Calculated properties

## Cu in Fm-3m, randomly placed As atoms on Cu sites, 12.0 per 100 lattice sites
GGA-PBEsol results
typical distance from As to the nearest As: 2.94 Å
typical distance from As to the nearest Cu: 2.46 Å
typical distance from Cu to the nearest Cu: 2.50 Å